Simulation summary

DFT (r2SCAN) gives Y7Pd2Se2 in Imm2 a volume of 25.8 Å³/atom.
r2SCAN+rVV10 gives Ba₂BiI in #166 a hole mass (in the ab plane) of 1.6 m_e and a hole mass (along c) of 2.5 m_e.
DFT (r2SCAN) predicts that LaZrZn₁₇ in #160 has a shear modulus of 64.7 GPa, a Young's modulus of 159 GPa, a Poisson ratio of 0.23, a density of 7.59 g/cm³, a hydrostatic bulk modulus of 98.6 GPa and a universal anisotropy index of 0.02.
DFT (r2SCAN) gives Zr₃N₂S in #194 a formation energy of -1.84 eV/atom.